First-principles data

| Compound | System | Theory | Remark | Result |
|---|---|---|---|---|
| amorphous In-Ga-Zn oxide (In:Ga:Zn = 2:1:3) | Zn atom (with a share of the trapped electrons; neighbours O at 1.91, 2.01 and 2.07 Å; nearest metal In at 2.54 Å; 3.07 Å from the defect) at interstitial H (charge -1; as a hydroxyl; nearest metals Zn at 2.3 Å, Zn at 2.4 Å, Zn at 2.5 Å, Zn at 2.6 Å and In at 2.8 Å) | LAK on r2SCAN geometries | such values missed their lab check; a learned potential made the glass; metals trap two of the electrons, and in HSE06 such forms are almost never as stable as charge +1; includes a lasting rearrangement of the glass | quadrupole coupling C_Q of ⁶⁷Zn -22.1 MHz; field-gradient asymmetry η 0.19 |
| amorphous In-Zn oxide (In:Zn = 2:1) | Zn atom (bonded to 4 O; 3.74 Å from the defect) at an O vacancy holding one H (charge +1; as H on metal; the missing O was bonded to 3 In and 1 Zn; nearest metals In at 2.1 Å, Zn at 2.4 Å, In at 2.6 Å, In at 2.7 Å and In at 3.0 Å) | HSE06 on r2SCAN geometries | such values missed their lab check; a learned potential made the glass; includes a lasting rearrangement of the glass | quadrupole coupling C_Q of ⁶⁷Zn 24.1 MHz |
| amorphous ternary oxide containing indium and zinc in a mole ratio of 1 to 5 | Zn atom (bonded to 4 O at 1.93 to 2.20 Å), pristine, quenched model 5 | r²SCAN | such values missed their lab check; a learned potential made the glass; the sign means little, as η is near 1 | quadrupole coupling C_Q of ⁶⁷Zn 27.8 MHz; field-gradient asymmetry η 0.94 |
| amorphous ternary oxide containing gallium and zinc in a mole ratio of 2 to 1 | Zn atom (bonded to 4 O; 3.82 Å from the defect) at an O vacancy holding one H (charge -1; as H on metal; the missing O was bonded to 3 Ga; nearest metals Ga at 1.6 Å, Ga at 1.7 Å, Ga at 2.2 Å, Zn at 3.3 Å and Ga at 3.5 Å) | LAK on r2SCAN geometries | such values missed their lab check; a learned potential made the glass; metals trap two of the electrons | quadrupole coupling C_Q of ⁶⁷Zn -8.9 MHz |
| amorphous In-Ga-Zn-O (In:Ga:Zn = 2:1:2) | Zn atom (bonded to 4 O; 3.71 Å from the defect) at interstitial H (charge -1; as H on metal; nearest metals Zn at 1.6 Å, In at 2.1 Å, In at 2.6 Å, In at 3.0 Å and In at 3.4 Å) | HSE06 on r2SCAN geometries | such values missed their lab check; a learned potential made the glass; usually not the lowest form at this charge | quadrupole coupling C_Q of ⁶⁷Zn -19.8 MHz |
| amorphous ternary oxide containing gallium and zinc in a mole ratio of 1 to 2 | Zn atom (bonded to 4 O; 3.00 Å from the defect) at interstitial H (charge -1; as a hydroxyl; nearest metals Ga at 2.4 Å, Ga at 2.6 Å, Zn at 2.6 Å, Zn at 2.8 Å and Zn at 3.0 Å) | LAK on r2SCAN geometries | such values missed their lab check; a learned potential made the glass; metals trap two of the electrons, and in HSE06 such forms are almost never as stable as charge +1 | quadrupole coupling C_Q of ⁶⁷Zn 25.3 MHz |
| amorphous ternary oxide containing gallium and zinc in a mole ratio of 1 to 1 | Zn atom (neighbours O at 1.92, 2.06 and 2.19 Å; H at 1.65 Å; nearest metal Ga at 2.68 Å; 1.65 Å from the defect) at an O vacancy with one H 2.8 Å away (charge -1; as H on metal; the missing O was bonded to 2 Ga and 1 Zn; the metals nearest to the vacant site are Ga at 1.5 Å, Zn at 1.9 Å, Ga at 2.1 Å, Zn at 3.3 Å and Ga at 3.4 Å) | r²SCAN | such values missed their lab check; a learned potential made the glass; metals trap two of the electrons | quadrupole coupling C_Q of ⁶⁷Zn 41.3 MHz; field-gradient asymmetry η 0.58 |
| amorphous In-Ga-Zn-O (In:Ga:Zn = 1:3:6) | Zn atom (bonded to 4 O at 1.89 to 2.06 Å), pristine, quenched model 6 | r²SCAN | such values missed their lab check; a learned potential made the glass | quadrupole coupling C_Q of ⁶⁷Zn 30.4 MHz; field-gradient asymmetry η 0.63 |
| amorphous ternary oxide containing gallium and zinc in a mole ratio of 1 to 5 | Zn atom (with a share of the trapped electrons; neighbours O at 1.96, 1.99 and 2.08 Å; nearest metal Zn at 2.48 Å; 1.87 Å from the defect) at an O vacancy (charge 0; the missing O was bonded to 4 Zn; nearest metals Zn at 1.5 Å, Zn at 1.5 Å, Zn at 1.9 Å, Zn at 2.4 Å and Zn at 3.4 Å) | HSE06 on r2SCAN geometries | such values missed their lab check; a learned potential made the glass | quadrupole coupling C_Q of ⁶⁷Zn 18.6 MHz; field-gradient asymmetry η 0.35 |
| amorphous In-Ga-Zn oxide (In:Ga:Zn = 2:3:1) | Zn atom (bonded to 4 O; to 5 O without the defect; 2.14 Å from the defect) at an O vacancy (charge +2; the missing O was bonded to 2 Ga and 1 Zn; nearest metals Ga at 2.0 Å, Zn at 2.1 Å, Zn at 2.7 Å, Ga at 3.2 Å and Ga at 3.2 Å) | LAK on r2SCAN geometries | such values missed their lab check; a learned potential made the glass; includes a lasting rearrangement of the glass | quadrupole coupling C_Q of ⁶⁷Zn -12.2 MHz |
| amorphous In-Ga-Zn oxide (In:Ga:Zn = 10:1:1) | Zn atom (bonded to 5 O; to 4 O without the defect; 3.37 Å from the defect) at interstitial H (charge -1; as a hydroxyl; nearest metals Ga at 2.5 Å, In at 2.7 Å, In at 2.9 Å, In at 2.9 Å and In at 2.9 Å) | HSE06 on r2SCAN geometries | such values missed their lab check; a learned potential made the glass; metals trap two of the electrons, and in HSE06 such forms are almost never as stable as charge +1 | quadrupole coupling C_Q of ⁶⁷Zn -15.4 MHz |
| amorphous In-Ga-Zn-O (In:Ga:Zn = 5:1:6) | Zn atom (bonded to 4 O at 1.95 to 1.98 Å), pristine, quenched model 6 | r²SCAN | such values missed their lab check; a learned potential made the glass | quadrupole coupling C_Q of ⁶⁷Zn 8.0 MHz; field-gradient asymmetry η 0.86 |